Simulation summary

Q: What does DFT-PBEsol give for CoCu₅ (C2/m, #12)?
A: The density of states within about 0.2 eV of the Fermi level is 0.844 states/eV per atom, the spin polarisation near the Fermi level is -58.96 % and the largest spin moment on one atom is 1.284 μB.

Task: estimate the AM05 result for AlB2-type NbB₂.
Answer: density of states within about 0.2 eV of the Fermi level 0.353 states/eV per atom and mean Fermi velocity 8.082 10⁵ m/s

Task: estimate the hybrid DFT (HSE06) result for MgAuP (P6₃/mmc, #194) (at 12 GPa).
Answer: density of states within about 0.2 eV of the Fermi level 0.059 states/eV per atom

Q: What does SOGGA give for FePt2Zn (P4/mmm) (+2.4% biaxial strain in the (001) plane, other dimensions held)?
A: The density of states within about 0.2 eV of the Fermi level is 0.480 states/eV per atom, the mean Fermi velocity is 5.407 10⁵ m/s, the spin polarisation near the Fermi level is -42.84 %, the largest spin moment on one atom is 3.040 μB, the orbital moment of the most magnetic element is 0.066 μB and the energy relative to the unstrained cell is 22.27 meV/atom.

Task: estimate the DFT-PBEsol result for PtNi₃Si₂ (P6̄m2, #187).
Answer: density of states within about 0.2 eV of the Fermi level 0.555 states/eV per atom

Q: What does DFT-PBEsol give for UNCl (P4/nmm, #129) (+1% uniaxial strain along [001]) (remark: doubtful)?
A: The density of states within about 0.2 eV of the Fermi level is 1.754 states/eV per atom and the spin polarisation near the Fermi level is 98.86 %.

Q: What does DFT-PBEsol give for Y₄Sb₃Bi (Cmmm, #65)?
A: The density of states within about 0.2 eV of the Fermi level is 0.141 states/eV per atom.

Q: What does revTPSS give for AgZrNO (P4/mmm) (at 2.5 GPa)?
A: The density of states within about 0.2 eV of the Fermi level is 0.228 states/eV per atom and the mean Fermi velocity is 6.319 10⁵ m/s.

Task: estimate the TASK result for Ba₂Zn₂GeSn (P6̄m2, #187) (+3% uniaxial strain along [0001], other dimensions held).
Answer: density of states within about 0.2 eV of the Fermi level 0.181 states/eV per atom

Q: What does LAK give for Co₄PdFe (Pmm2, #25)?
A: The density of states within about 0.2 eV of the Fermi level is 0.677 states/eV per atom, the spin polarisation near the Fermi level is -64.48 % and the largest spin moment on one atom is 3.069 μB.

Q: What does LAK give for VW₂Si₆ (Immm, #71) (at 8 GPa)?
A: The density of states within about 0.2 eV of the Fermi level is 0.267 states/eV per atom.

Task: estimate the DFT-PBEsol result for BaSrNi₂Zn₂Ge₄ (C222, #21).
Answer: density of states within about 0.2 eV of the Fermi level 0.491 states/eV per atom

Q: What does DFT-PBEsol give for Hf2TaV3C4 (P-3m1) (on the lattice of Ti2TaV3C4)?
A: The density of states within about 0.2 eV of the Fermi level is 0.495 states/eV per atom, the spin polarisation near the Fermi level is 12.09 % and the largest spin moment on one atom is 0.543 μB.

Task: estimate the DFT (r2SCAN) result for CoPd₇ (Fm3̄m, #225) (on the lattice of CoFe7).
Answer: density of states within about 0.2 eV of the Fermi level 0.922 states/eV per atom, spin polarisation near the Fermi level -40.08 %, shear modulus (Hill average) 139.4 GPa, Young's modulus (Hill average) 381.4 GPa, elastic constant C11 580.7 GPa and elastic constant C12 431.4 GPa

Task: estimate the DFT-PBEsol result for Au₄TeO₅ (I4mm, #107).
Answer: density of states within about 0.2 eV of the Fermi level 0.256 states/eV per atom

Task: estimate the r2SCAN+D3(BJ) result for MgCd3Ga5 (Fmm2).
Answer: density of states within about 0.2 eV of the Fermi level 0.346 states/eV per atom

Task: estimate the MVS result for TiReSe4 (P2/m) (on the lattice of TiMnSe4).
Answer: density of states within about 0.2 eV of the Fermi level 0.500 states/eV per atom

Q: What does DFT-PBEsol give for Mn₂CoGa (P4/mmm, #123) (remark: doubtful)?
A: The density of states within about 0.2 eV of the Fermi level is 0.655 states/eV per atom, the magnetocrystalline anisotropy (positive for an easy axis) is 0.051 meV/atom and the magnetocrystalline anisotropy per volume (positive for an easy axis) is 0.669 MJ/m³.

Task: estimate the DFT-PBEsol result for Mg₂La₂Pt₃ (R3̄m, #166).
Answer: density of states within about 0.2 eV of the Fermi level 0.539 states/eV per atom

Task: estimate the SG4 result for TaNb₃B₄ (Pm3̄m, #221).
Answer: density of states within about 0.2 eV of the Fermi level 0.212 states/eV per atom

Q: What does LAK give for CoAg₂Al₂ (Imm2, #44)?
A: The density of states within about 0.2 eV of the Fermi level is 0.389 states/eV per atom.

Task: estimate the DFT (r2SCAN) result for La₂FeGe₄ (Amm2, #38).
Answer: density of states within about 0.2 eV of the Fermi level 0.410 states/eV per atom, spin polarisation near the Fermi level -22.17 % and largest spin moment on one atom 2.379 μB

Q: What does DFT-PBEsol give for RbGeTe₂ (I4/mcm, #140)?
A: The density of states within about 0.2 eV of the Fermi level is 0.277 states/eV per atom.

Q: What does DFT (LDA) give for Y₂Ag₆Al (C2/m, #12)?
A: The density of states within about 0.2 eV of the Fermi level is 0.499 states/eV per atom.

Q: What does WC give for MnPtNiGa (F4̄3m, #216) (at 4 GPa)?
A: The density of states within about 0.2 eV of the Fermi level is 0.614 states/eV per atom, the mean Fermi velocity is 4.656 10⁵ m/s, the spin polarisation near the Fermi level is -28.76 % and the largest spin moment on one atom is 3.442 μB.

Task: estimate the DFT-PBEsol result for CaY2Pt3 (P4/mmm).
Answer: density of states within about 0.2 eV of the Fermi level 0.461 states/eV per atom

Q: What does DFT (r2SCAN) give for TaC2 (P6/mmm) (on the lattice of TaB2)?
A: The density of states within about 0.2 eV of the Fermi level is 0.454 states/eV per atom and the mean Fermi velocity is 8.370 10⁵ m/s.

Q: What does SG4 give for Sc3Cu2Hg (P4/mmm)?
A: The density of states within about 0.2 eV of the Fermi level is 0.727 states/eV per atom, the shear modulus (Hill average) is 43.80 GPa, the Young's modulus (Hill average) is 113.7 GPa, the elastic constant C11 is 132.1 GPa, the elastic constant C12 is 71.86 GPa and the elastic constant C13 is 75.13 GPa.

Q: What does DFT (LDA) give for Zr₅FeZn₄ (P4/mmm, #123)?
A: The density of states within about 0.2 eV of the Fermi level is 0.495 states/eV per atom, the spin polarisation near the Fermi level is 10.87 %, the shear modulus (Hill average) is 24.89 GPa, the Young's modulus (Hill average) is 70.31 GPa, the elastic constant C11 is 180.2 GPa and the elastic constant C12 is 112.1 GPa.

Q: What does DFT-PBEsol give for Sc₂Ag (I4/mmm, #139) (on the lattice of Sc2Zn)?
A: The density of states within about 0.2 eV of the Fermi level is 1.882 states/eV per atom and the mean Fermi velocity is 1.930 10⁵ m/s.

Q: What does AM05 give for TaW₂Al₆ (C222, #21)?
A: The density of states within about 0.2 eV of the Fermi level is 0.719 states/eV per atom.

Q: What does DFT-PBEsol give for Co₃Ge (Fm3̄m, #225)?
A: The density of states within about 0.2 eV of the Fermi level is 1.347 states/eV per atom, the mean Fermi velocity is 1.976 10⁵ m/s, the spin polarisation near the Fermi level is -67.63 % and the largest spin moment on one atom is 1.433 μB.